First-principles data

| compound | space group | case | method | density of states within about 0.4 eV of the Fermi energy [states/eV per atom] |
|---|---|---|---|---|
| AuAg14Bi | Amm2, no. 38 | neutral Ag vacancy (site 2 of 7), 32-atom cell | r²SCAN+rVV10 | 0.289 |
| Zr6MnIn2 | P-62m, no. 189 | neutral Mn on the In site, 27-atom cell | DFT-r2SCAN | 1.126 |
| Sc4AuCu2Ga | R-3m, no. 166 | substitutional Pt impurity at the Au site, 1 in 4 | DFT-PBEsol | 0.746 |
| PdNi4In | F-43m, no. 216 | substitutional Sn impurity at the In site, 1 in 4 | MS-B86bl | 1.049 |
| Pd4Pt2Ge3 | Amm2, no. 38 | - | DFT (LDA) | 0.222 |
| Ca3Pd7Ag2 | C2/m, no. 12 | neutral Ag vacancy, 36-atom cell | r²SCAN+SOC | 0.441 |
| Ca2Fe3RuSi2P2 | C2, no. 5 | - | mBEEF | 0.625 |
| RuSn2 | I4/mcm | Os substituting for Ru, 12.5% Os | HISS | 0.404 |